First-principles data

According to TASK, an S vacancy with added F near the interface of h-BN on monolayer MoS₂ (interface 1, 1.5 Å deep in the monolayer MoS₂) (remark: one site in one model; one charge is only metastable; includes a wider rearrangement of the stack; the same calculation in HSE06 missed its lab check) has a trap energy above the valence band of 1L MoS₂, 0/-1 transition of 1.92 eV.
At the TASK level, an S vacancy near the interface of amorphous SiO2 on monolayer MoS2 (1.5 Å into the monolayer MoS2 from interface 1, at a site bonded to 3 Mo) (remark: one site in one model; a broken-symmetry spin state; the same calculation in HSE06 missed its lab check) shows a trap energy above the valence band of 1L MoS₂, 0/-1 transition of 1.44 eV.
At the TASK level, a vacant O site near the amorphous Al₂O₃/monolayer MoS₂ interface (interface 2, depth 5.3 Å into a-Al₂O₃, 3 aluminum neighbors) (remark: one site in one model; one charge is only metastable; a nearby site is lower; a lower state of another sort isn't counted; not converged with the cell's size; a lower structure may be missing; the same calculation in HSE06 missed its lab check) shows a trap energy above the valence band of 1L MoS₂, +2/+1 transition of 3.57 eV and a trap energy above the valence band of 1L MoS₂, +2/0 transition of 2.80 eV.
According to HSE06+D3(BJ), an O dangling bond (backed by two Hf) near the interface of amorphous HfO2 on monolayer MoS2 (1.4 Å into the amorphous HfO2 from interface 2) (remark: one site in one model; this method missed its lab check) has a trap energy above the valence band of 1L MoS₂, +1/0 transition of 0.31 eV and a trap energy above the valence band of 1L MoS₂, 0/-1 transition of 0.36 eV.